crystal, functional, Mo-C bond length in the transition state (breaking bond) [angstrom], TS C···H distance (bond formation) [angstrom], "transition-state imaginary-mode wavenumber with immobile slab atoms, sign dropped [cm-1]", total net Bader charge of the adsorbed species in the TS geometry [e], ZPE difference between transition state and initial state [eV]
the reaction MoO2(CH3)Cl* + H* → MoO2Cl* + CH4* on Mo(111), rev-vdW-DF2, 2.33, 1.58, 1032, -1.97, 0.02